According to transition-state theory on optB88-vdW//r2SCAN+rVV10, the reaction AlEt3 → AlEt2* + Et* (AlEt3 = triethylaluminium) at a full inhibitor layer of aniline (bound by aniline → C6H6N* + ½ H2; 2.0 per nm²) on clean (110) facet of W (1.48 nm² cell, gas at 10 Pa) (remark: not checked against measurements; with estimated vibrations) has a base-10 logarithm of the per-site net rate in s⁻¹ at 150 °C, assuming no competing reactions of 2.8, a base-10 logarithm of the per-site net rate in s⁻¹ at 250 °C, assuming no competing reactions of 2.4 and a base-10 logarithm of the per-site net rate in s⁻¹ at 350 °C, assuming no competing reactions of 2.0.
According to transition-state theory on rev-vdW-DF2//r2SCAN+rVV10, the reaction [CHO2]* + HfCl4 → Cl* + [CHO2]HfCl3 at a full inhibitor layer of HCOOH (bound by HCOOH + NH2* → CHO2* + NH3; 4.3 per nm²) on amorphous Si<sub>3</sub>N<sub>4</sub> with 4.3 NH<sub>2</sub> and 4.3 NH per 100 Å² of surface (1.16 nm² cell, gas at 10 Pa) (remark: not checked against measurements; its edge-sharing tetrahedra may be unusually reactive; one patch of a glass that a learned potential made; the slab has a lower form; with estimated vibrations) has a base-10 logarithm of the per-site net rate in s⁻¹ at 150 °C, assuming no competing reactions of -12.8, a base-10 logarithm of the per-site net rate in s⁻¹ at 250 °C, assuming no competing reactions of -8.3 and a base-10 logarithm of the per-site net rate in s⁻¹ at 350 °C, assuming no competing reactions of -6.8.
According to transition-state theory on optB88-vdW//r2SCAN+rVV10, the reaction [C6H6N]* + HfI4 → I* + [C6H6N]HfI3 at a full inhibitor layer of aniline (bound by aniline + OH* → C6H6N* + H2O; 4.2 per nm²) on OH-terminated amorphous HfO<sub>2</sub> (6.7 OH nm⁻²) (1.19 nm² cell, gas at 10 Pa) (remark: not checked against measurements; from a constrained structure, not a true saddle; one patch of a glass that a learned potential made; with estimated vibrations) has a base-10 logarithm of the per-site net rate in s⁻¹ at 150 °C, assuming no competing reactions of -11.6, a base-10 logarithm of the per-site net rate in s⁻¹ at 250 °C, assuming no competing reactions of -9.8 and a base-10 logarithm of the per-site net rate in s⁻¹ at 350 °C, assuming no competing reactions of -8.5.
At the transition-state theory on ωB97M-V//r2SCAN+rVV10 level, the reaction Mo(CO)6 → Mo(CO)5* + CO at a full inhibitor layer of 2,2,6,6-tetramethyl-3,5-heptanedione (enol) (bound by Hthd + OH* → C11H19O2* + H2O; 1.4 per nm²) on OH-terminated amorphous SiO<sub>2</sub> (4.1 OH nm⁻²) (1.45 nm² cell, gas at 10 Pa) (remark: not checked against measurements; an unconfirmed saddle; one patch of a glass that a learned potential made; the reference layer relaxed to a lower form; the separated products may be too high; the slab has a lower form; with estimated vibrations) shows a base-10 logarithm of the per-site net rate in s⁻¹ at 150 °C, assuming no competing reactions of -12.7, a base-10 logarithm of the per-site net rate in s⁻¹ at 250 °C, assuming no competing reactions of -10.4 and a base-10 logarithm of the per-site net rate in s⁻¹ at 350 °C, assuming no competing reactions of -8.7.
At the transition-state theory on r2SCAN+rVV10 level, the reaction AlH3(NMe3) → AlH2(NMe3)* + H* (AlH3(NMe3) = trihydrido(trimethylamine)aluminium) at a full inhibitor layer of aniline (bound by aniline → C6H6N* + ½ H2; 1.9 per nm²), less one molecule per cell, on bare Ru(0001) (1.57 nm² cell, gas at 10 Pa) (remark: not checked against measurements; assumes that the H is carried off; with estimated vibrations) shows a base-10 logarithm of the per-site net rate in s⁻¹ at 150 °C, assuming no competing reactions of 4.4, a base-10 logarithm of the per-site net rate in s⁻¹ at 250 °C, assuming no competing reactions of 4.4 and a base-10 logarithm of the per-site net rate in s⁻¹ at 350 °C, assuming no competing reactions of 4.3.
According to transition-state theory on optB88-vdW//r2SCAN+rVV10, the reaction aniline → NHPh* + H* (by N-H scission, with the H going to the surface's O) on Mo(110) surface covered by half a monolayer of oxygen on triply coordinated sites in a (2×1) pattern (1.12 nm² cell, gas at 10 Pa) (remark: r2SCAN+rVV10 missed its lab check on sticking probabilities; the product can fall back, so it assumes a further step that takes 1 s; with estimated vibrations) has a base-10 logarithm of the per-site net rate in s⁻¹ at 150 °C, assuming no competing reactions of -5.4, a base-10 logarithm of the per-site net rate in s⁻¹ at 250 °C, assuming no competing reactions of -6.2, a base-10 logarithm of the per-site net rate in s⁻¹ at 350 °C, assuming no competing reactions of -7.5 and a base-10 logarithm of the per-site net rate in s⁻¹ at 450 °C, assuming no competing reactions of -8.5.
According to transition-state theory on HSE06-D3(BJ)//r2SCAN+rVV10, the reaction F* + HfCl4 → Cl* + HfFCl3 on a-Al<sub>2</sub>O<sub>3</sub> with 7.2 F/nm² (1.11 nm² cell, gas at 10 Pa) (remark: r2SCAN+rVV10 missed its lab check on sticking probabilities; a higher saddle may lie on the way; a lower path may exist; includes a rearrangement of the surface; one patch of a glass that a learned potential made; other bonds change too; the saddle may be that of another motion; the slab has a lower form; with estimated vibrations) has a base-10 logarithm of the per-site net rate in s⁻¹ at 150 °C, assuming no competing reactions of 0.0, a base-10 logarithm of the per-site net rate in s⁻¹ at 250 °C, assuming no competing reactions of 3.2, a base-10 logarithm of the per-site net rate in s⁻¹ at 350 °C, assuming no competing reactions of 3.8 and a base-10 logarithm of the per-site net rate in s⁻¹ at 450 °C, assuming no competing reactions of 3.5.
According to transition-state theory on rev-vdW-DF2//r2SCAN+rVV10, the reaction MoCl5 → MoCl4* + Cl* at a full inhibitor layer of pyrrole (bound by pyrrole → C4H4N* + ½ H2; 3.9 per nm²), less one molecule per cell, on TiN(100) (clean surface) (1.78 nm² cell, gas at 10 Pa) (remark: not checked against measurements; from a constrained structure, not a true saddle; the inhibitors move aside, over an unknown barrier; the product can fall back, so it assumes a further step that takes 1 s; with estimated vibrations) has a base-10 logarithm of the per-site net rate in s⁻¹ at 250 °C, assuming no competing reactions of 4.1, a base-10 logarithm of the per-site net rate in s⁻¹ at 400 °C, assuming no competing reactions of 3.9 and a base-10 logarithm of the per-site net rate in s⁻¹ at 550 °C, assuming no competing reactions of 1.1.
At the transition-state theory on r2SCAN+rVV10 level, the reaction [C6H6N]* + SiH2I2 → I* + [C6H6N]SiH2I at a full inhibitor layer of aniline (bound by aniline → C6H6N* + ½ H2; 5.4 per nm²) on clean (111) facet of Cu (1.48 nm² cell, gas at 10 Pa) (remark: not checked against measurements; a lower path may exist; from a constrained structure, not a true saddle; the final products' energy is unknown; with estimated vibrations) shows a base-10 logarithm of the per-site net rate in s⁻¹ at 250 °C, assuming no competing reactions of -44.3, a base-10 logarithm of the per-site net rate in s⁻¹ at 400 °C, assuming no competing reactions of -34.2 and a base-10 logarithm of the per-site net rate in s⁻¹ at 550 °C, assuming no competing reactions of -27.7.
According to transition-state theory on optB88-vdW//r2SCAN+rVV10, the reaction O-H* + Zr(NMe2)4 → O-Zr(NMe2)3* + HNMe2 (Zr(NMe2)4 = tetrakis(dimethylamido)zirconium) on hydroxylated monoclinic ZrO2(-111), with 4.5 bridging OH per nm² (1.33 nm² cell, gas at 10 Pa) (remark: r2SCAN+rVV10 missed its lab check on sticking probabilities; a lower path may exist; includes a rearrangement of the surface) has a base-10 logarithm of the per-site net rate in s⁻¹ at 150 °C, assuming no competing reactions of 4.2, a base-10 logarithm of the per-site net rate in s⁻¹ at 250 °C, assuming no competing reactions of 4.1, a base-10 logarithm of the per-site net rate in s⁻¹ at 350 °C, assuming no competing reactions of 4.1 and a base-10 logarithm of the per-site net rate in s⁻¹ at 450 °C, assuming no competing reactions of 4.1.
At the transition-state theory on HSE06-D3(BJ)//r2SCAN+rVV10 level, the reaction MoCl5 → MoCl4* + Cl* (with one of the surface's O pulled off it and onto the Mo in the product's settled form) on OH-terminated amorphous Ta<sub>2</sub>O<sub>5</sub> (4.7 OH nm⁻²) (1.27 nm² cell, gas at 10 Pa) (remark: r2SCAN+rVV10 missed its lab check on sticking probabilities; a higher saddle may lie on the way; an upper limit; includes a surface proton's move; no saddle was found; one patch of a glass that a learned potential made; other bonds change too; the slab has a lower form) shows a base-10 logarithm of the per-site net rate in s⁻¹ at 150 °C, assuming no competing reactions of 4.2, a base-10 logarithm of the per-site net rate in s⁻¹ at 250 °C, assuming no competing reactions of 4.1, a base-10 logarithm of the per-site net rate in s⁻¹ at 350 °C, assuming no competing reactions of 4.1 and a base-10 logarithm of the per-site net rate in s⁻¹ at 450 °C, assuming no competing reactions of 4.1.